[PBEsol ΔSCF on r2SCAN geometries] β-gallium oxide [C2/m, monoclinic], In–Li complex (In_Ga–Li_i), charge +1, on the Ga site with 6 O at 1.94 to 2.07 Å, atom: O with 1 Li at 1.81 Å, 2 Ga at 1.86 to 2.02 Å and 1 In at 2.12 Å, 1.8 Å from the defect (remark: such values missed their lab check): O 1s core-level shift relative to the same site in the perfect crystal = 0.47 eV, O 1s core-level shift with respect to the site-averaged pristine bulk value = 0.25 eV
[r2SCAN ΔSCF] alpha-tin monoxide [P4/nmm, tetragonal], Sn-site Na (Na_Sn), charge -1, atom: O with 3 Sn at 2.13 to 2.16 Å and 1 Na at 2.30 Å, 2.3 Å from the defect (remark: such values missed their lab check): binding-energy shift of the O 1s photoemission peak from its position in the defect-free material = -0.50 eV, initial-state component of the oxygen 1s XPS chemical shift, referenced to the defect-free host = -0.68 eV, core-hole screening component of the oxygen 1s XPS chemical shift vs. the defect-free crystal = 0.18 eV
[LAK ΔSCF on r2SCAN geometries] amorphous InGaO_x (In/Ga = 3/1), O atom (neighbours Ga at 1.98 Å (which has 5 O), In at 2.19 Å (4 O), In at 2.26 Å (6 O), In at 2.30 Å (5 O); 2.63 Å from the defect) at an O vacancy holding one H (charge +1; as H on metal; the missing O was bonded to 3 In and 1 Ga; nearest metals In at 2.1 Å, In at 2.1 Å, Ga at 2.4 Å, In at 2.6 Å and In at 3.6 Å) (remark: not checked against measurements; a learned potential made the glass; without the cell's charged background, about 0.2 eV higher per unit of positive charge): core-electron binding energy shift ΔCEBE of O 1s from the O mean in the defect-free film = 0.36 eV
[HSE06 ΔSCF] amorphous HfO2 on amorphous InGaZnO4, O atom (bonded to 1 Ga at 1.83 Å and 2 Zn at 1.91 to 1.97 Å; 4.8 Å from the defect's centre; 1.4 Å into the amorphous InGaZnO4 from the interface) at an O vacancy (charge 0; 2.4 Å into the amorphous InGaZnO4 from the interface) in a stack (remark: atoms' shifts narrowly missed their lab check; one small model of the interface; includes a wider rearrangement of the stack; atoms move off their sites; not converged with the cell's size): EB − ⟨EB⟩ for O 1s (average taken inside the amorphous InGaZnO4 without the defect) = -0.84 eV
[HSE06 ΔSCF] all-amorphous HfO2-on-Al2O3 stack, O atom (bonded to 3 Al at 1.75 to 1.95 Å; 2.4 Å from the defect's centre; 4.5 Å into the amorphous Al2O3 from the other interface) at interstitial H (charge -1; 4.7 Å into the amorphous Al2O3 from the interface) in a stack (remark: atoms' shifts narrowly missed their lab check; one small model of the interface): O 1s BE shift vs. the same atom without the defect = 0.15 eV
[HSE06 ΔSCF] (001)-oriented monoclinic HfO2 on amorphous SiO2, O atom (bonded to 1 Si at 1.59 Å and 1 Hf at 1.96 Å with an angle of 154°; 3.2 Å from the defect's centre; 1.5 Å into the amorphous SiO2 from the interface) at an O vacancy with added 2 H (charge 0; 1.2 Å into the monoclinic HfO2 from the interface) in a stack (remark: atoms' shifts narrowly missed their lab check; one small model of the interface; includes this model's interface dipole): O 1s XPS chemical shift from the mean line inside the monoclinic HfO2 layer of the defect-free stack = 0.04 eV
[HSE06 ΔSCF on HSE06+D3(BJ) geometries] amorphous HfO2 film on a monolayer of MoS2, O atom (bonded to 1 H at 0.96 Å and 2 Hf at 2.10 to 2.16 Å; bonded to the added H; 1.1 Å into the amorphous HfO2 from the interface) at Cl on S's site with added H (charge 0; spin moment 2 μB; 0.5 Å into the monolayer MoS2 from the interface) in a stack (remark: atoms' shifts narrowly missed their lab check; one small model of the interface; the mean of any spin-split line): O 1s BE shift vs. the same atom without the defect = 2.72 eV
[HSE06 ΔSCF on r2SCAN geometries] amorphous form of InGaZnO4, O atom (neighbours Ga at 1.85 Å (which has 4 O), In at 2.12 Å (5 O), In at 2.14 Å (5 O); 3.62 Å from the defect) at an O vacancy with one H 2.4 Å away (charge -1; as H on metal; the missing O was bonded to 3 In and 1 Ga; the metals nearest to the vacant site are Ga at 1.4 Å, In at 1.9 Å, In at 2.1 Å, In at 2.5 Å and Ga at 3.4 Å) (remark: not checked against measurements; a learned potential made the glass; it may ionize in a larger cell; metals trap two of the electrons, and in HSE06 such forms are almost never as stable as charge +1; without the cell's charged background, about 0.2 eV higher per unit of positive charge): core-electron binding energy shift ΔCEBE of O 1s from the O mean in the defect-free film = -0.18 eV
[HSE06 ΔSCF on r2SCAN geometries] amorphous InZnO_x (In/Zn = 1/3), O atom (neighbours Zn at 1.81 Å (which has 3 O), Zn at 1.88 Å (4 O), Zn at 2.06 Å (4 O), Zn at 2.07 Å (4 O); 2.76 Å from the defect) at an O vacancy (charge +2; the missing O was bonded to 1 In and 3 Zn; nearest metals Zn at 2.4 Å, In at 2.4 Å, Zn at 2.5 Å, Zn at 2.7 Å and Zn at 2.9 Å) (remark: not checked against measurements; a learned potential made the glass; without the cell's charged background, about 0.2 eV higher per unit of positive charge): core-electron binding energy shift ΔCEBE of O 1s from the O mean in the defect-free film = 0.71 eV
[HSE06 ΔSCF on r2SCAN geometries] amorphous InZnO_x (In/Zn = 1/5), O atom (neighbours Zn at 1.98 Å (which has 4 O), Zn at 2.00 Å (4 O), Zn at 2.11 Å (2 O), In at 2.11 Å (5 O); H at 2.30 Å; 2.3 Å from the defect) at an O vacancy with one H 2.3 Å away (charge -1; as H on metal; the missing O was bonded to 1 In and 4 Zn; the metals nearest to the vacant site are Zn at 1.5 Å, Zn at 1.7 Å, Zn at 2.0 Å, Zn at 2.4 Å and In at 2.4 Å) (remark: not checked against measurements; a learned potential made the glass; it may ionize in a larger cell; metals trap two of the electrons, and in HSE06 such forms are almost never as stable as charge +1; without the cell's charged background, about 0.2 eV higher per unit of positive charge): core-electron binding energy shift ΔCEBE of O 1s from the O mean in the defect-free film = 0.22 eV
[HSE06 ΔSCF] amorphous SiO2 with an orthorhombic Hf0.5Zr0.5O2(100) overlayer, O atom (bonded to 1 Si at 1.58 Å and 1 Hf at 2.07 Å with an angle of 97°; 4.7 Å from the defect's centre; 0.5 Å into the amorphous SiO2 from the interface) at an O vacancy (charge -2; 3.0 Å into the orthorhombic Hf0.5Zr0.5O2 from the interface) in a stack (remark: atoms' shifts narrowly missed their lab check; one small model of the interface; the alloy is an ordered stand-in): O 1s BE shift vs. the same atom without the defect = -0.33 eV
[LAK ΔSCF on r2SCAN geometries] W(110)/monoclinic HfO2(010)/W(110) with an excess of 5.6 O atoms nm⁻², O atom (bonded to 1 Hf at 2.06 Å and 3 W at 2.08 to 2.19 Å; 2.9 Å from the defect's centre; 1.3 Å outside the electrode's outer plane) at C on O's site (1.5 Å outside the electrode's outer plane) in a stack (remark: atoms' shifts narrowly missed their lab check; one small model of the interface): O 1s BE shift vs. the same atom without the defect = 0.10 eV
[HSE06 ΔSCF on r2SCAN geometries] amorphous InGaO_x (In/Ga = 1/2), O atom (neighbours Ga at 1.85 Å (which has 4 O), Ga at 1.86 Å (4 O), Ga at 1.96 Å (5 O); 3.0 Å from the defect) at an O vacancy (charge +2; the missing O was bonded to 3 Ga; nearest metals Ga at 2.2 Å, Ga at 2.6 Å, Ga at 2.6 Å, Ga at 3.1 Å and Ga at 3.2 Å) (remark: not checked against measurements; a learned potential made the glass; includes a lasting rearrangement of the glass; without the cell's charged background, about 0.2 eV higher per unit of positive charge): core-electron binding energy shift ΔCEBE of O 1s from the O mean in the defect-free film = 0.71 eV
[HSE06 ΔSCF on r2SCAN+rVV10 geometries] pristine GaN(10-10), O atom (in HO2; bonded to H and O, and to Ga of the surface; donating an H bond to N) of reacted H2O2 (split into HO2 (on Ga) and H (on N)), coverage 1.01 per nm² (remark: not checked against measurements; other products may be lower; less sure, as electrons probably drifted into a level that the hole pulls down): O 1s binding energy shift relative to the O atom bonded to H and O in gas-phase H2O2 = -2.19 eV
[r2SCAN ΔSCF] a-In–Ga–Zn–O with cation ratio In:Ga:Zn = 1:2:1, O atom (neighbours Ga at 1.81 Å (which has 4 O), Ga at 1.86 Å (4 O)), defect-free, quenched sample 8 (remark: not checked against measurements; a learned potential made the glass): core-electron binding energy shift ΔCEBE of O 1s from the O mean in the defect-free film = 0.30 eV
[PBEsol ΔSCF on HSE06 geometries] all-amorphous SiO2-on-InGaZnO4 stack, O atom (bonded to 1 Zn at 1.99 Å and 2 In at 2.04 Å; 3.5 Å from the defect's centre; 1.2 Å into the amorphous InGaZnO4 from the interface) at an O vacancy with added H (charge +1; 1.3 Å into the amorphous SiO2 from the interface) in a stack (remark: atoms' shifts narrowly missed their lab check; one small model of the interface; includes a wider rearrangement of the stack; atoms move off their sites; the passivant doesn't stay bonded at the defect; a lower structure may be missing): O 1s BE shift vs. the same atom without the defect = 0.05 eV, O 1s binding-energy shift excluding final-state screening, vs. the same atom with no defect = 0.23 eV, final-state relaxation contribution to the O 1s BE shift vs. the same atom with no defect = -0.18 eV